Computed values

HCl-modified a-HfO2 (2.5 HCl per nm² added to the bare surface), recoil ejection of Hf from the surface, kick along the outward normal to the Hf atom, which has 5 Hf-O and 2 Hf-Cl bonds to the surface and lies 1.56 Å below the highest atom, 1.19 nm² cell at 0 K, one trajectory after a recoil of 19.06 eV, the departing fragment being the kicked atoms with any ligands that hung on them, less any that have broken away | r2SCAN molecular dynamics (remark: may be off, as the trajectory didn't conserve energy well; a learned potential made the glass) | magnetic moment within the departing fragment's atomic spheres at 11.8 fs: 0.00 Bohr magnetons | magnetic moment within the departing fragment's atomic spheres at 23.8 fs: 0.00 Bohr magnetons | magnetic moment within the departing fragment's atomic spheres at 37.3 fs: 0.00 Bohr magnetons | magnetic moment within the departing fragment's atomic spheres at 52.3 fs: 0.00 Bohr magnetons | magnetic moment within the departing fragment's atomic spheres at 70.3 fs: 0.00 Bohr magnetons | magnetic moment within the departing fragment's atomic spheres at 95.8 fs: 0.00 Bohr magnetons
initially bare Al(110), then modified (added Br: 1.1 per nm²), recoil ejection of Br from the surface, kick along the outward normal to the Br atom, which has 1 Br-Al bond to the surface and is outermost, 0.90 nm² cell at 0 K, one trajectory after a recoil of 3.392 eV, the departing fragment being the kicked atoms with any ligands that hung on them, less any that have broken away | r2SCAN molecular dynamics | magnetic moment within the departing fragment's atomic spheres at 21.43 fs: 0.00 Bohr magnetons | magnetic moment within the departing fragment's atomic spheres at 40.32 fs: 0.00 Bohr magnetons | magnetic moment within the departing fragment's atomic spheres at 67.59 fs: 0.00 Bohr magnetons | magnetic moment within the departing fragment's atomic spheres at 121.31 fs: 0.00 Bohr magnetons | magnetic moment within the departing fragment's atomic spheres at 156.3 fs: 0.00 Bohr magnetons | magnetic moment within the departing fragment's atomic spheres at 210.84 fs: 0.00 Bohr magnetons
pristine W(110) after an uptake of 4.7 H atoms nm⁻², recoil ejection of WH from the surface, kick along the outward normal to the group WH as a whole with ligands that it shared with its neighbours, which has 10 W-W, 1 W-H and 2 H-W bonds to the surface and whose W lies 1.11 Å below the highest atom, 0.85 nm² cell at 0 K, one trajectory after a recoil of 11.4 eV, the departing fragment being the kicked atoms with any ligands that hung on them, less any that have broken away | r2SCAN molecular dynamics | magnetic moment within the departing fragment's atomic spheres at 16.19 fs: 0.00 Bohr magnetons | magnetic moment within the departing fragment's atomic spheres at 31.59 fs: 1.35 Bohr magnetons | magnetic moment within the departing fragment's atomic spheres at 48.84 fs: 2.01 Bohr magnetons | magnetic moment within the departing fragment's atomic spheres at 70.84 fs: 2.74 Bohr magnetons | magnetic moment within the departing fragment's atomic spheres at 95.04 fs: 3.78 Bohr magnetons | magnetic moment within the departing fragment's atomic spheres at 125.43 fs: 4.13 Bohr magnetons
pristine Cu(110) after an uptake of 11.2 Cl atoms nm⁻², recoil ejection of Cu from the surface, kick along the outward normal to the Cu atom, which has 3 Cu-Cu and 3 Cu-Cl bonds to the surface and lies 0.84 Å below the highest atom, 0.72 nm² cell at 0 K, one trajectory after a recoil of 4.862 eV, the departing fragment being the kicked atoms with any ligands that hung on them, less any that have broken away | r2SCAN molecular dynamics | magnetic moment within the departing fragment's atomic spheres at 155.77 fs: 0.00 Bohr magnetons | magnetic moment within the departing fragment's atomic spheres at 200.43 fs: 0.00 Bohr magnetons | magnetic moment within the departing fragment's atomic spheres at 262.94 fs: 0.00 Bohr magnetons
bare (110) surface of rutile GeO2, recoil ejection of Ge from the surface, kick along the outward normal to the Ge atom, which has 6 Ge-O bonds to the surface and lies 1.09 Å below the highest atom, 1.07 nm² cell at 0 K, one trajectory after a recoil of 9.053 eV, the departing fragment being the kicked atoms with any ligands that hung on them, less any that have broken away | r2SCAN molecular dynamics (remark: may be off, as the trajectory didn't conserve energy well) | magnetic moment within the departing fragment's atomic spheres at 10.76 fs: 0.00 Bohr magnetons | magnetic moment within the departing fragment's atomic spheres at 25.04 fs: 0.00 Bohr magnetons | magnetic moment within the departing fragment's atomic spheres at 42.11 fs: 0.00 Bohr magnetons | magnetic moment within the departing fragment's atomic spheres at 60.11 fs: 0.00 Bohr magnetons | magnetic moment within the departing fragment's atomic spheres at 87.11 fs: 0.00 Bohr magnetons | magnetic moment within the departing fragment's atomic spheres at 132.11 fs: 0.00 Bohr magnetons
β-Si3N4(0001) with 6.0 NH2 and 6.0 NH per nm², then modified (NH2 replaced by Br: 0.7 per nm²), recoil ejection of SiBr from the surface, kick along the outward normal to the group SiBr as a whole, which has 3 Si-N bonds to the surface and whose Si lies 2.30 Å below the highest atom, 1.50 nm² cell at 0 K, one trajectory after a recoil of 64.16 eV, the departing fragment being the kicked atoms with any ligands that hung on them, less any that have broken away | r2SCAN molecular dynamics | magnetic moment within the departing fragment's atomic spheres at 36.67 fs: 0.02 Bohr magnetons | magnetic moment within the departing fragment's atomic spheres at 41.91 fs: 0.01 Bohr magnetons | magnetic moment within the departing fragment's atomic spheres at 87.02 fs: 0.57 Bohr magnetons | magnetic moment within the departing fragment's atomic spheres at 105.52 fs: 0.58 Bohr magnetons
amorphous SiO2 covered with Si-CH3 at 4.1 per 100 Å², recoil ejection of Si(CH3)2 from the surface, kick along the outward normal to the group Si(CH3)2 as a whole, which has 2 Si-O bonds to the surface and whose Si lies 2.64 Å below the highest atom, 1.45 nm² cell at 0 K, one trajectory after a recoil of 15.83 eV, the departing fragment being the kicked atoms with any ligands that hung on them, less any that have broken away | r2SCAN molecular dynamics (remark: a learned potential made the glass) | magnetic moment within the departing fragment's atomic spheres at 72.18 fs: 0.00 Bohr magnetons | magnetic moment within the departing fragment's atomic spheres at 89.35 fs: 0.10 Bohr magnetons | magnetic moment within the departing fragment's atomic spheres at 116.35 fs: 0.00 Bohr magnetons | magnetic moment within the departing fragment's atomic spheres at 150.71 fs: 0.00 Bohr magnetons | magnetic moment within the departing fragment's atomic spheres at 189.79 fs: 0.00 Bohr magnetons | magnetic moment within the departing fragment's atomic spheres at 233.27 fs: 0.00 Bohr magnetons
fluorinated wurtzite ZnO(0001), with 5.6 bridging F per nm², recoil ejection of Zn from the surface, kick along the outward normal to the Zn atom, which has 3 Zn-O and 2 Zn-F bonds to the surface and lies 1.10 Å below the highest atom, 1.08 nm² cell at 0 K, one trajectory after a recoil of 5.727 eV, the departing fragment being the kicked atoms with any ligands that hung on them, less any that have broken away | r2SCAN molecular dynamics | magnetic moment within the departing fragment's atomic spheres at 14.23 fs: 0.00 Bohr magnetons | magnetic moment within the departing fragment's atomic spheres at 26.84 fs: 0.00 Bohr magnetons | magnetic moment within the departing fragment's atomic spheres at 44.58 fs: 0.00 Bohr magnetons | magnetic moment within the departing fragment's atomic spheres at 71.58 fs: 0.00 Bohr magnetons | magnetic moment within the departing fragment's atomic spheres at 119.58 fs: 0.00 Bohr magnetons | magnetic moment within the departing fragment's atomic spheres at 173.58 fs: 0.00 Bohr magnetons
O-modified Ge(100) (1.6 O atoms/nm² added to the clean p(2×2) buckled-dimer surface), recoil ejection of Ge from the surface, kick along the outward normal to the Ge atom, which has 3 Ge-Ge and 2 Ge-O bonds to the surface and lies 0.82 Å below the highest atom, 1.28 nm² cell at 0 K, one trajectory after a recoil of 5.984 eV, the departing fragment being the kicked atoms with any ligands that hung on them, less any that have broken away | r2SCAN molecular dynamics | magnetic moment within the departing fragment's atomic spheres at 146.99 fs: 0.00 Bohr magnetons | magnetic moment within the departing fragment's atomic spheres at 197.99 fs: 0.00 Bohr magnetons | magnetic moment within the departing fragment's atomic spheres at 257.98 fs: 0.00 Bohr magnetons